r2SCAN+rVV10 with HSE06 band edges gives a Ge substitutional on Mo in 2H-MoS2 a ZPL (h⁺ capture at q = -2) of 0.86 eV, a relaxation energy for hole capture in charge state -2 of 0.03 eV and a 300 K emission peak width (FWHM) for capture of a VBM hole by the -2 charge state of 0.09 eV.